r²SCAN predicts that Ta4Nb3Zn (space group P4/mmm) has a plasma frequency of 5.66 eV, a rms Fermi velocity of 4.36 ×10⁵ m/s, a resistivity times mean free path of 7.13 ×10⁻¹⁶ Ω m², a lowest plasma frequency of 3.48 eV, a highest plasma frequency of 6.48 eV and a resistivity times mean free path along best axis of 5.56 ×10⁻¹⁶ Ω m². r²SCAN gives Li2BaAl2Ge2 (space group R-3m) a plasma frequency of 2.05 eV, a rms Fermi velocity of 4.86 ×10⁵ m/s, a resistivity times mean free path of 60.3 ×10⁻¹⁶ Ω m², a lowest plasma frequency of 1.68 eV, a highest plasma frequency of 2.22 eV and a resistivity times mean free path along best axis of 49.6 ×10⁻¹⁶ Ω m². r²SCAN gives YbGa2Al2 (space group I4/mmm) a plasma frequency of 3.91 eV, a rms Fermi velocity of 6.13 ×10⁵ m/s, a resistivity times mean free path of 21.5 ×10⁻¹⁶ Ω m², a lowest plasma frequency of 3.32 eV, a highest plasma frequency of 4.18 eV and a resistivity times mean free path along best axis of 19.8 ×10⁻¹⁶ Ω m². r²SCAN predicts that BaCa2Pd2 (space group C2/m) has a plasma frequency of 2.93 eV, a rms Fermi velocity of 4.57 ×10⁵ m/s, a resistivity times mean free path of 28.2 ×10⁻¹⁶ Ω m², a lowest plasma frequency of 2.81 eV, a highest plasma frequency of 3.11 eV and a resistivity times mean free path along best axis of 25.0 ×10⁻¹⁶ Ω m². r²SCAN gives HfTi3Fe4 (space group P4/mmm) a plasma frequency of 2.98 eV, a rms Fermi velocity of 5.02 ×10⁵ m/s, a resistivity times mean free path of 29.5 ×10⁻¹⁶ Ω m², a lowest plasma frequency of 2.93 eV, a highest plasma frequency of 3.08 eV and a resistivity times mean free path along best axis of 27.7 ×10⁻¹⁶ Ω m². r²SCAN predicts that Fe14NiIr (space group Cmmm) has a plasma frequency of 4.88 eV, a rms Fermi velocity of 4.71 ×10⁵ m/s, a resistivity times mean free path of 12.4 ×10⁻¹⁶ Ω m², a lowest plasma frequency of 4.79 eV, a highest plasma frequency of 5.01 eV and a resistivity times mean free path along best axis of 11.1 ×10⁻¹⁶ Ω m². r²SCAN gives Sr5Rh2Zn5 (space group C2/m) a plasma frequency of 2.97 eV, a rms Fermi velocity of 4.20 ×10⁵ m/s, a resistivity times mean free path of 27.0 ×10⁻¹⁶ Ω m², a lowest plasma frequency of 2.19 eV, a highest plasma frequency of 3.49 eV and a resistivity times mean free path along best axis of 22.1 ×10⁻¹⁶ Ω m². r²SCAN predicts that Zr3Ir2Si3 (space group Cmcm) has a plasma frequency of 3.24 eV, a rms Fermi velocity of 3.36 ×10⁵ m/s, a resistivity times mean free path of 17.3 ×10⁻¹⁶ Ω m², a lowest plasma frequency of 3.22 eV, a highest plasma frequency of 3.26 eV and a resistivity times mean free path along best axis of 16.1 ×10⁻¹⁶ Ω m². r²SCAN predicts that Zr2CuAl2 (space group C2/m) has a plasma frequency of 3.04 eV, a rms Fermi velocity of 3.78 ×10⁵ m/s, a resistivity times mean free path of 20.7 ×10⁻¹⁶ Ω m², a lowest plasma frequency of 2.83 eV, a highest plasma frequency of 3.43 eV and a resistivity times mean free path along best axis of 16.1 ×10⁻¹⁶ Ω m². r²SCAN predicts that TiFeNiZn (space group F-43m) has a plasma frequency of 1.90 eV, a rms Fermi velocity of 1.79 ×10⁵ m/s and a resistivity times mean free path of 27.3 ×10⁻¹⁶ Ω m². r²SCAN gives Y6Ir5Cu (space group Immm) a plasma frequency of 4.19 eV, a rms Fermi velocity of 5.70 ×10⁵ m/s, a resistivity times mean free path of 16.8 ×10⁻¹⁶ Ω m², a lowest plasma frequency of 3.58 eV, a highest plasma frequency of 4.59 eV and a resistivity times mean free path along best axis of 14.3 ×10⁻¹⁶ Ω m². r²SCAN+rVV10 gives Y4SiTe2S (space group P2/m) a plasma frequency of 3.46 eV, a rms Fermi velocity of 5.68 ×10⁵ m/s, a resistivity times mean free path of 24.5 ×10⁻¹⁶ Ω m², a lowest plasma frequency of 2.46 eV, a highest plasma frequency of 4.03 eV and a resistivity times mean free path along best axis of 18.9 ×10⁻¹⁶ Ω m². r²SCAN gives Ti3CoPt2 (space group P4/mmm) a plasma frequency of 3.49 eV, a rms Fermi velocity of 2.83 ×10⁵ m/s, a resistivity times mean free path of 12.9 ×10⁻¹⁶ Ω m², a lowest plasma frequency of 2.13 eV, a highest plasma frequency of 4.00 eV and a resistivity times mean free path along best axis of 9.90 ×10⁻¹⁶ Ω m². r²SCAN gives LaNiPtGa2 (space group P4/nmm) a plasma frequency of 3.90 eV, a rms Fermi velocity of 4.28 ×10⁵ m/s, a resistivity times mean free path of 14.8 ×10⁻¹⁶ Ω m², a lowest plasma frequency of 2.57 eV, a highest plasma frequency of 4.42 eV and a resistivity times mean free path along best axis of 11.6 ×10⁻¹⁶ Ω m². r²SCAN predicts that LaAu2Zn4 (space group P4_2/mnm) has a plasma frequency of 3.98 eV, a rms Fermi velocity of 6.22 ×10⁵ m/s, a resistivity times mean free path of 21.2 ×10⁻¹⁶ Ω m², a lowest plasma frequency of 3.64 eV, a highest plasma frequency of 4.60 eV and a resistivity times mean free path along best axis of 18.2 ×10⁻¹⁶ Ω m². r²SCAN predicts that La3Mg3Ir2Pt (space group P-62m) has a plasma frequency of 2.56 eV, a rms Fermi velocity of 3.51 ×10⁵ m/s, a resistivity times mean free path of 28.9 ×10⁻¹⁶ Ω m², a lowest plasma frequency of 2.13 eV, a highest plasma frequency of 3.24 eV and a resistivity times mean free path along best axis of 17.2 ×10⁻¹⁶ Ω m².